Calculated properties

1. 2H-molybdenum disulphide [P6$_3$/mmc], $\mathrm{Se_{S}}$-$\mathrm{N_{S}}$ complex: HSE06 (remark: shallow levels aren't counted) highest stable charge 0 e
2. HfZrO4 [Pc], La on Zr's site next to Ta on Hf's site, an ordered alloy: HSE06 (remark: the host may rearrange around La_Zr–Ta_Hf(+2); shallow levels aren't counted) highest stable charge 2 e
3. alpha-aluminum oxide [R-3c], $\mathrm{Cu_{i}}$-$\mathrm{Mg_{Al}}$ complex: HSE06 (remark: Mg_Al–Cu_i(+2) can rearrange into a lower defect; Mg_Al–Cu_i can rearrange into a lower defect; shallow levels aren't counted) highest stable charge 2 e
4. m-hafnia, $\mathrm{Ta_{Hf}}$-$\mathrm{Lu_{Hf}}$ complex: HSE06 (remark: shallow levels aren't counted) highest stable charge 1 e, lowest stable charge -2 e
5. c-indium(III) oxide, $\mathrm{V_{In}}$-$\mathrm{Mg_{In}}$ complex: HSE06 (remark: Mg_In–v_In(+2) can rearrange into a lower defect; the host may rearrange around Mg_In–v_In(+2); shallow levels aren't counted) highest stable charge 2 e
6. wurtzite gallium nitride [P6$_3$mc], $\mathrm{Fe_{Ga}}$-$\mathrm{Cd_{Ga}}$ complex: HSE06 (remark: shallow levels aren't counted) highest stable charge 1 e, lowest stable charge -1 e
7. alpha-quartz SiO2 [P3221], C on Si's site next to interstitial O: HSE06 (remark: the host may rearrange around C_Si–O_i(+2); shallow levels aren't counted) highest stable charge 2 e
8. c-boron nitride, $\mathrm{H_{i}}$-$\mathrm{V_{N}}$ complex: HSE06 (remark: the atom fills the vacancy; v_N–H_i can rearrange into a lower defect; shallow levels aren't counted) highest stable charge 2 e
9. zincite (zinc oxide), $\mathrm{V_{O}}$-$\mathrm{Ga_{Zn}}$ complex: HSE06 (remark: shallow levels aren't counted) highest stable charge 3 e, lowest stable charge 1 e
10. beta-silicon nitride, $\mathrm{H_{i}}$-$\mathrm{C_{N}}$ complex: HSE06 (remark: shallow levels aren't counted) highest stable charge 2 e, lowest stable charge -2 e
11. 4H-silicon carbide, $\mathrm{Mg_{Si}}$-$\mathrm{Be_{Si}}$ complex: HSE06 (remark: shallow levels aren't counted) highest stable charge 0 e
12. α-SnO [P4/nmm], Y on Sn's site next to Y on Sn's site: HSE06 (remark: shallow levels aren't counted) highest stable charge 2 e, lowest stable charge 0 e
13. rutile tin dioxide [P4$_2$/mnm], $\mathrm{Al_{Sn}}$-$\mathrm{Al_{Sn}}$ complex: HSE06 (remark: shallow levels aren't counted) highest stable charge 1 e, lowest stable charge -2 e
14. 3C-gallium phosphide, $\mathrm{Te_{P}}$-$\mathrm{Te_{P}}$ complex: HSE06 (remark: shallow levels aren't counted) highest stable charge 2 e
15. hafnon (hafnium silicate), $\mathrm{P_{Si}}$-$\mathrm{Al_{Si}}$ complex: HSE06 (remark: shallow levels aren't counted) highest stable charge 1 e
16. diamond cubic silicon [Fd-3m], $\mathrm{Pt_{Si}}$-$\mathrm{As_{Si}}$ complex: HSE06 (remark: shallow levels aren't counted) highest stable charge 1 e, lowest stable charge -1 e
17. CaF2 [Fm-3m], Y on Ca's site next to a vacancy of Ca: HSE06 (remark: the host may rearrange around Y_Ca–v_Ca(+1); shallow levels aren't counted) highest stable charge 1 e
18. zinc-blende indium phosphide, $\mathrm{V_{In}}$-$\mathrm{Se_{P}}$ complex: HSE06 (remark: Se_P–v_In(+1) can rearrange into a lower defect; Se_P–v_In can rearrange into a lower defect; shallow levels aren't counted) highest stable charge 1 e
19. beta-gallium(III) oxide [C2/m], $\mathrm{Sn_{Ga}}$-$\mathrm{S_{O}}$ complex: HSE06 (remark: S_O–Sn_Ga(+5) may not be converged; shallow levels aren't counted) highest stable charge 5 e
20. α-quartz germania, $\mathrm{Hf_{Ge}}$ center: HSE06 (remark: shallow levels aren't counted) highest stable charge 1 e, lowest stable charge 0 e
21. wurtzite aluminum nitride, $\mathrm{Si_{Al}}$-$\mathrm{Sc_{Al}}$ complex: HSE06 (remark: shallow levels aren't counted) highest stable charge 1 e, lowest stable charge -1 e
22. zinc-blende cadmium telluride [F-43m], $\mathrm{P_{Te}}$-$\mathrm{Ag_{Cd}}$ complex: HSE06 (remark: shallow levels aren't counted) highest stable charge 2 e, lowest stable charge -2 e
23. cubic C (carbon) [Fd-3m], $\mathrm{Sn_{C}}$-$\mathrm{As_{C}}$ complex: HSE06 (remark: As_C–Sn_C(+1) may not be converged; shallow levels aren't counted) highest stable charge 1 e
24. m-zirconium dioxide, $\mathrm{Hf_{Zr}}$-$\mathrm{Al_{Zr}}$ complex: HSE06 (remark: the host may rearrange around Al_Zr–Hf_Zr(+1); shallow levels aren't counted) highest stable charge 1 e